{"formula": "Al grain-boundary diffusion in the (112̄4)[11̄00] symmetric tilt GB of HCP Ru", "xc": "r2SCAN meta-GGA", "remark": "this method missed its lab check", "total activation energy for diffusion along [11̄00] [eV]": 2.79, "total activation energy for diffusion along [224̄3̄] [eV]": 2.42, "activation energy difference relative to bulk diffusion, along the easiest direction [eV]": -2.33, "Qgb − Qv + E_seg (minimum over directions, E_seg < 0 for segregation) [eV]": -2.84}
{"formula": "Sb diffusion in bulk Rh", "xc": "DFT (PBEsol)", "remark": "the same calculation in r2SCAN missed its lab check", "overall diffusion activation energy (migration plus any defect formation) [eV]": 3.70}
{"formula": "Mo lattice diffusion in face-centred cubic Ir", "xc": "DFT (PBEsol)", "remark": "the same calculation in r2SCAN missed its lab check", "overall diffusion activation energy (migration plus any defect formation) [eV]": 4.96}
{"formula": "C diffusion within the Σ5 symmetric tilt grain boundary with (210) boundary plane and [001] tilt axis in fcc Cu", "xc": "RPBE", "remark": "the same calculation in r2SCAN missed its lab check", "total activation energy for diffusion along [001] [eV]": 0.46, "total activation energy for diffusion along [12̄0] [eV]": 0.71, "activation energy difference relative to bulk diffusion, along the easiest direction [eV]": -0.60, "Qgb − Qv + E_seg (minimum over directions, E_seg < 0 for segregation) [eV]": -1.13}